Within HSEsol, the Ta-Ti-Nb compound TaTiNb22 in C2/m, monoclinic is found to have a density of states within about 0.4 eV of the Fermi energy of 1.196 states/eV per atom. Within DFT-r2SCAN, CaIr2RhAl4 in R-3m is found to have a density of states within about 0.4 eV of the Fermi energy of 0.245 states/eV per atom.